| Crystal | Symmetry | Theory | Result |
|---|---|---|---|
| AsSbTiZr | P-3m1 | DFT (r2SCAN) | ε_2 at 3 eV excluding the intraband (Drude) term 16; ε_2 at 5 eV excluding the intraband (Drude) term 9.2 |
| AlGe3Sr2Zn4 | P-4m2 | DFT (r2SCAN) | ε_2 at 0.5 eV excluding the intraband (Drude) term 22; ε_2 at 0.75 eV excluding the intraband (Drude) term 18; ε_2 at 1 eV excluding the intraband (Drude) term 18; ε_2 at 1.25 eV excluding the intraband (Drude) term 12; ε_2 at 1.5 eV excluding the intraband (Drude) term 11; ε_2 at 2 eV excluding the intraband (Drude) term 21 |
| Ag10LaZn2 | Fmmm | DFT (r2SCAN) | ε_2 at 0.5 eV excluding the intraband (Drude) term 121; ε_2 at 0.75 eV excluding the intraband (Drude) term 84; ε_2 at 1 eV excluding the intraband (Drude) term 57; ε_2 at 1.25 eV excluding the intraband (Drude) term 34; ε_2 at 1.5 eV excluding the intraband (Drude) term 20; ε_2 at 2 eV excluding the intraband (Drude) term 11 |
| CoPt4 | I4/mmm | DFT (r2SCAN) | ε_2 at 3 eV excluding the intraband (Drude) term 13; ε_2 at 5 eV excluding the intraband (Drude) term 5.5 |
| La4AsS3 | Pm-3m | r2SCAN+rVV10 | ε_2 at 0.5 eV excluding the intraband (Drude) term 11; ε_2 at 0.75 eV excluding the intraband (Drude) term 2.4; ε_2 at 1 eV excluding the intraband (Drude) term 1.6; ε_2 at 1.25 eV excluding the intraband (Drude) term 1.3; ε_2 at 1.5 eV excluding the intraband (Drude) term 1.1; ε_2 at 2 eV excluding the intraband (Drude) term 1.7 |
| Al7La2Rh | P-4m2 | DFT (r2SCAN) | ε_2 at 3 eV excluding the intraband (Drude) term 14; ε_2 at 5 eV excluding the intraband (Drude) term 7.6 |
| AgCa2Cu | P4/mmm | DFT (r2SCAN) | ε_2 at 3 eV excluding the intraband (Drude) term 5.3; ε_2 at 5 eV excluding the intraband (Drude) term 3.0 |
| P2SbTi5 | I4/mcm | DFT (r2SCAN) | ε_2 at 0.5 eV excluding the intraband (Drude) term 56; ε_2 at 0.75 eV excluding the intraband (Drude) term 58; ε_2 at 1 eV excluding the intraband (Drude) term 45; ε_2 at 1.25 eV excluding the intraband (Drude) term 30; ε_2 at 1.5 eV excluding the intraband (Drude) term 25; ε_2 at 2 eV excluding the intraband (Drude) term 18 |
| Th2CoNi | P21/m | DFT (r2SCAN) | ε_2 at 0.5 eV excluding the intraband (Drude) term 42; ε_2 at 0.75 eV excluding the intraband (Drude) term 44; ε_2 at 1 eV excluding the intraband (Drude) term 36; ε_2 at 1.25 eV excluding the intraband (Drude) term 31; ε_2 at 1.5 eV excluding the intraband (Drude) term 35; ε_2 at 2 eV excluding the intraband (Drude) term 29 |
| La2Zn3Ga5 | P-4m2 | DFT (r2SCAN) | ε_2 at 0.5 eV excluding the intraband (Drude) term 89; ε_2 at 0.75 eV excluding the intraband (Drude) term 58; ε_2 at 1 eV excluding the intraband (Drude) term 42; ε_2 at 1.25 eV excluding the intraband (Drude) term 35; ε_2 at 1.5 eV excluding the intraband (Drude) term 36; ε_2 at 2 eV excluding the intraband (Drude) term 28 |
| AgLaSb2 | P4/nmm | r2SCAN+rVV10 | ε_2 at 3 eV excluding the intraband (Drude) term 18; ε_2 at 5 eV excluding the intraband (Drude) term 7.5 |
| AgSeY2 | Cmcm | DFT (r2SCAN) | ε_2 at 3 eV excluding the intraband (Drude) term 5.2; ε_2 at 5 eV excluding the intraband (Drude) term 6.5 |